Compound & Case & Functional & Mean bond length from V to the ligand's phosphoryl O [Å] & Mean bond length from V to hydroxide [Å] & Mean bond length from V to water [Å] & Number of hydrogen bonds donated to the outer waters & Number of hydrogen bonds accepted from the outer waters \\
\hline
aqueous [V(C2H5O7P2)(OH)(H2O)3]⁻ ion & octahedral, triplet, ligand bound by 2 phosphoryl O, protonated at alcohol O and phosphoryl O; ligand, in any protonation state: 1-hydroxyethane-1,1-diphosphonate & B3LYP-D4/C-PCM with 12 explicit outer waters & 2.018 & 1.899 & 2.092 & 6 & 9 \\